GaPd2Sr2 (space group No. 15) by MACE-MPA-0 (machine-learned potential) -> isotropic shear modulus μ (Hill approximation) 21.61 GPa, Hill Young's modulus EH 55.56 GPa, Poisson's ratio from the Hill-averaged bulk and shear moduli 0.286, longitudinal acoustic velocity (polycrystalline average) 3.426 km/s, speed of sound (shear waves, polycrystal) 1.877 km/s, Debye temperature derived from elastic moduli 213.7 K
Cu6InSi (space group Pmm2), neutral In vacancy, 32-atom cell by DFT-HSE06 -> DOS within ~0.4 eV of EF 0.242 states/eV per atom
TaSnO3(100) (space group No. 5), 5.2 Å film by DFT-HSE06 -> calculated energy band gap 1.75 eV
InAg5 (space group No. 160) by OFR2 (remark: doubtful) -> DOS within ~0.4 eV of EF 0.251 states/eV per atom
LaPdAuIn (space group R3m), (11-20) surface, 4.7 Å film by DFT-PBEsol -> vacuum work function 3.03 eV
AgPt2B(11-20) (space group No. 160), 9.1 Å film by DFT-HSE06 -> vacuum work function 4.74 eV
Cu3Ti (space group No. 225) by PBEsol+DMFT -> largest lasting magnetic moment of any d shell in the paramagnetic regime 0.228 μB, instantaneous d-shell moment (maximum over sites) 1.694 μB, quasiparticle mass renormalization 1.166
Pt3Co(11-20) (space group No. 166), 5.4 Å film by optB88-vdW -> net magnetic moment μ 0.73 μB per atom
alpha-elemental boron by HISS -> calculated energy band gap 2.27 eV; vs lab value: B (phase not stated): band gap = 1.45 eV
TiCoCuAl (space group F-43m), Ni substituting for Cu, 1 in 8 by DFT-r2SCAN -> substitutional energy -0.73 eV
MoTiSi3C5 (space group No. 156) by DFT (LDA) -> DOS within ~0.4 eV of EF 0.341 states/eV per atom
RhLaP(110) (space group No. 109), 5.8 Å film by DFT-r2SCAN -> vacuum work function 3.27 eV
AlAg3Cu2Co2 (space group No. 99) by DFT (LDA) -> net magnetic moment μ 0.20 μB per atom
BaAl2O4 (space group P6322), Pb substituting for Al, 25% Pb by DFT-HSE06 -> calculated largest energy gap near the Fermi level 2.183 eV, calculated highest occupied to lowest unoccupied eigenvalue gap 0.906 eV, total magnetization of the cell 1 μB, largest on-site spin moment 0.217 μB; vs lab value: undoped BaAl2O4 (P63): band gap = 5.8 eV (approximate)
AuLaO3 (space group No. 11) by DFT-PBEsol -> speed of sound (shear waves, polycrystal) 1.986 km/s, Debye temperature derived from elastic moduli 267.4 K
ordered FeGa0.2Al0.8 (space group No. 123) by MACE-MPA-0 (machine-learned potential) -> cell volume per atom 11.8 Å^3/atom
Tl2O6BrCl (space group No. 160) by DFT-r2SCAN -> cell volume per atom 17.5 Å^3/atom
CrMo4(110) (space group No. 87), 4.9 Å film by DFT-PBEsol -> DOS within ~0.2 eV of EF 1.017 states/eV per atom
millerite (NiS) (space group R3m), (11-20) surface, 4.7 Å film by DFT-r2SCAN -> DOS within ~0.2 eV of EF 0.740 states/eV per atom
Mn3VTe8 (space group No. 166) by rVV10 -> cell volume per atom 27.4 Å^3/atom
ordered Sc0.625Al0.375N (space group No. 166), carbon replacing nitrogen (site 3 of 4), 4.17% C by DFT-r2SCAN -> unit cell dimension a 3.077 Å, c-axis lattice parameter 60.08 Å, ⟨d⟩ from the doped site to its 6 NNs 2.242 Å, relative change in volume per atom 0.548 %
Al4NbTi (space group No. 6) by DFT-r2SCAN -> DOS within ~0.4 eV of EF 0.402 states/eV per atom
TiYMg6 (space group No. 123) by DFT-PBEsol (remark: doubtful) -> DOS within ~0.4 eV of EF 0.835 states/eV per atom
PbO (space group P212121), (010) surface, 8.2 Å film by DFT-HSE06 -> ionization potential 4.95 eV
orthorhombic perovskite potassium metaniobate, iridium replacing niobium, 1 in 6 by DFT-r2SCAN -> unit cell dimension a 3.978 Å, b-axis lattice constant 5.648 Å, c-axis lattice parameter 5.647 Å, ⟨d⟩ from the doped site to its 6 NNs 1.977 Å, relative change in volume per atom -2.512 %
SnGeSSe (space group No. 59) by SG4 (remark: doubtful: it includes the strain energy of another functional's geometry) -> formation energy from the elements -0.34 eV atom⁻¹
In2ScNaCl6 (space group No. 146), cadmium replacing indium (site 2 of 2), 1 in 8 by DFT-HSE06 -> calculated largest energy gap near the Fermi level 1.663 eV, calculated highest occupied to lowest unoccupied eigenvalue gap 1.419 eV, total magnetization of the cell 1 μB, largest on-site spin moment 0.513 μB
SrRh6As4 (space group P-6m2), neutral As-on-Rh antisite (12-fold site), 33-atom cell by HSE12s -> DOS within ~0.4 eV of EF 0.369 states/eV per atom
ZrS2Br2, chlorine replacing bromine in a sheet, 25% Cl by DFT-HSE06 (remark: doubtful: the result may have an error that comes from the set-up or the analysis) -> ionization potential 6.84 eV
Ti3HfC2Si2 (space group No. 6), neutral titanium-site vacancy (site 3 of 3), 32-atom cell by DFT-r2SCAN -> DOS within ~0.4 eV of EF 0.413 states/eV per atom
InIr4Ti3 (space group No. 123), lead replacing indium, 1 in 4 by r2SCAN+SOC -> DOS within ~0.4 eV of EF 0.614 states/eV per atom
Te2Se (space group No. 160), neutral tellurium-site vacancy (6-fold site), 48-atom cell, Te-rich by TM (remark: doubtful: it includes the strain energy of another functional's geometry) -> E_f 0.79 eV